We ran r2SCAN+rVV10 on Au$_2$Cs$_4$HBr (P2/m) and found that its Bader partial charge averaged over Cs sites is 0.79 e, its Bader partial charge averaged over Au sites is -0.78 e, its Bader partial charge averaged over H sites is -0.77 e and its Bader partial charge averaged over Br sites is -0.82 e.
We ran DFT-r2SCAN on BaIr (P63/mmc) and found that its Bader partial charge averaged over Ba sites is 1.19 e and its Bader partial charge averaged over Ir sites is -1.19 e.